First-principles data

monoclinic HfO2 (space group P21/c), interstitial H next to interstitial N, net spin 1 μB at charge -1 and 0 μB at charge -2, in a metastable form at charge -2 by HISS (remark: one charge is never the lowest (negative U); the same atoms are lower as another defect; such barriers missed their lab check, and real ones can be far lower) -> classical capture barrier from the configuration-coordinate curves (electron capture at charge -1) 0.24 eV, Marcus capture barrier (electron capture at charge -1) 0.28 eV
α-quartz silicon dioxide (space group P3_221, trigonal), As substitutional on O, total magnetic moment 0 μB for q = +3 and 1 μB for q = +2 by HISS (remark: it has rearranged away from the named sites; an unsure charge correction; one vibration describes it poorly; a lower state was found; such barriers missed their lab check, and real ones can be far lower) -> classical capture barrier from the configuration-coordinate curves (hole capture at charge +2) 0.00 eV, Marcus capture barrier (hole capture at charge +2) 0.01 eV
alpha-gallium(III) nitride, N vacancy defect next to H at an interstitial site, total magnetic moment 1 μB for q = +1 and 0 μB for q = 0 by HISS (remark: one charge is never the lowest (negative U); such barriers missed their lab check, and real ones can be far lower) -> classical capture barrier from the configuration-coordinate curves (electron capture at charge +1) 0.03 eV, Marcus capture barrier (electron capture at charge +1) 0.02 eV, classical capture barrier from the configuration-coordinate curves (hole capture at charge 0) 0.61 eV, Marcus capture barrier (hole capture at charge 0) 0.38 eV
diamond cubic Si (space group Fd-3m), B on Si's site next to a vacancy of Si, net spin 1 μB at charge 0 and 2 μB at charge -1 by HSE06 hybrid DFT (remark: the spin is unsure; the carrier changes its orbital on the way; from an extrapolated curve; such barriers missed their lab check, and real ones can be far lower) -> classical capture barrier from the configuration-coordinate curves (electron capture at charge 0) 0.02 eV
sapphire (aluminum oxide), Ru at an interstitial site, total magnetic moment 1 μB for q = +3 and 0 μB for q = +2, metastable configuration at q = +2 by r2SCAN meta-GGA (remark: such barriers missed their lab check, and real ones can be far lower) -> classical capture barrier from the configuration-coordinate curves (hole capture at charge +2) 0.11 eV, Marcus capture barrier (hole capture at charge +2) 0.10 eV
zinc-blende Si0.5Ge0.5, Si vacancy defect, ordered alloy, total magnetic moment 3 μB for q = -1 and 2 μB for q = -2 by r2SCAN meta-GGA (remark: the spin is unsure; from an extrapolated curve; such barriers missed their lab check, and real ones can be far lower) -> classical capture barrier from the configuration-coordinate curves (hole capture at charge -2) 0.54 eV
β-Si3N4 (space group P63/m), interstitial H next to interstitial O, net spin 0 μB at charge +1 and 1 μB at charge 0 by HSE06 hybrid DFT (remark: one charge is never the lowest (negative U); the carrier changes its orbital on the way; from an extrapolated curve; such barriers missed their lab check, and real ones can be far lower) -> classical capture barrier from the configuration-coordinate curves (electron capture at charge +1) 0.02 eV, Marcus capture barrier (electron capture at charge +1) 0.13 eV, Marcus capture barrier (hole capture at charge 0) 0.30 eV
ordered Hf0.5Zr0.5O2 (space group Pc, monoclinic), Cu substitutional on Hf, total magnetic moment 3 μB for q = 0 and 2 μB for q = -1 by DD-r²SCAN (remark: the same atoms are lower as another defect; the spin is unsure; the host also self-traps holes; from an extrapolated curve; such barriers missed their lab check, and real ones can be far lower) -> classical capture barrier from the configuration-coordinate curves (hole capture at charge -1) 0.02 eV
periclase (magnesia), P substitutional on O, total magnetic moment 1 μB for q = +2 and 2 μB for q = +1 by r2SCAN meta-GGA (remark: one charge is never the lowest (negative U); a lower electronic state was found; one vibration describes it poorly; such barriers missed their lab check, and real ones can be far lower) -> classical capture barrier from the configuration-coordinate curves (electron capture at charge +2) 0.68 eV, classical capture barrier from the configuration-coordinate curves (hole capture at charge +1) 0.10 eV
IGZO (InGaZnO4) (space group P2/m, monoclinic), indium–oxygen divacancy, ordered cation sublattice, sites In(6 O, d̄ = 2.19 Å) and O(3 In + 1 Zn, d̄ = 2.12 Å), M = 1 μB at q = +2 and 2 μB at q = +1, metastable state for q = +2 by HSE06 hybrid DFT (remark: may be a broken-symmetry spin state; one charge is never the lowest (negative U); one charge would lose its carrier to a band; from an extrapolated curve; such barriers missed their lab check, and real ones can be far lower) -> classical capture barrier from the configuration-coordinate curves (hole capture at charge +1) 0.25 eV, Marcus capture barrier (hole capture at charge +1) 0.27 eV
monoclinic gallium(III) oxide, oxygen divacancy, on O bonded to 3 Ga at 1.91 Å on average and O bonded to 4 Ga at 2.01 Å on average, magnetization 1 μB per cell at charge +3 and 0 μB per cell at charge +2, not the lowest-energy form at charge +2 by HSE06 hybrid DFT (remark: one charge is never the lowest (negative U); the pair isn't bound at some charges; the host also self-traps holes; such barriers missed their lab check, and real ones can be far lower) -> classical capture barrier from the configuration-coordinate curves (hole capture at charge +2) 0.04 eV, Marcus capture barrier (hole capture at charge +2) 0.02 eV
monoclinic ZrO2 (space group P21/c), Co on Zr's site, net spin 5 μB at charge 0 and 4 μB at charge -1 by DD-r²SCAN (remark: the host also self-traps holes; from an extrapolated curve; such barriers missed their lab check, and real ones can be far lower) -> classical capture barrier from the configuration-coordinate curves (hole capture at charge -1) 0.00 eV, Marcus capture barrier (hole capture at charge -1) 0.00 eV